Simulation summary

Within ωB97M-V/SMD//B3LYP-D4 with no outer waters, aqueous [Ag(C2H4NO2)(OH)]⁻ (linear, singlet, ligand bound by 1 amine N; ligand, in any protonation state: glycinate) is found to have a WBI(Ag–N_amine) of 0.28 and a Wiberg bond order of the Ag–hydroxide bond of 0.32.